{"formula": "orthorhombic W₃CoB₃", "sg": "No. 63", "case": "substitutional Nb on the W site (NbW) (15-fold site), 1 of 18 replaced", "xc": "r2SCAN+SOC", "average DOS within approximately ±0.4 eV of the Fermi level [states/eV per atom]": 0.411}
{"formula": "monoclinic Ru₃Pt₂Ag", "sg": "No. 8", "xc": "r²SCAN", "average DOS within approximately ±0.2 eV of the Fermi level [states/eV per atom]": 1.064}
{"formula": "hexagonal Ta₃V₃SiGe₂", "sg": "No. 189", "xc": "BLYP", "average DOS within approximately ±0.4 eV of the Fermi level [states/eV per atom]": 0.714, "spin polarization around the Fermi energy [%]": -14.38, "largest single-site spin moment (m_max) [μ_B]": 1.071}
{"formula": "cubic YbPdCu₄", "sg": "No. 216", "case": "substitutional Pt on the Cu site (PtCu), 1 of 16 replaced", "xc": "PET-OMat-S (machine-learned potential)", "substitutional energy [eV]": -1.08}
{"formula": "cubic Ca₂NF", "sg": "No. 227", "case": "(001)-oriented surface, 12.3 Å slab", "xc": "r2SCAN+D3(BJ)", "CBM depth below vacuum [eV]": 1.30}
{"formula": "tetragonal TaWCr₂", "sg": "No. 123", "xc": "MS-PBEl", "average DOS within approximately ±0.4 eV of the Fermi level [states/eV per atom]": 0.621}
{"formula": "hexagonal Sr₂Au₂PAs", "sg": "No. 187", "case": "neutral P-on-As antisite (PAs), 24-atom host supercell", "xc": "HSE06", "calculated highest occupied to lowest unoccupied eigenvalue gap [eV]": 0.000}
{"formula": "tetragonal Ca₂InGaN₂", "sg": "No. 99", "xc": "r²SCAN", "lattice constant a [Å]": 3.612, "c [Å]": 7.834}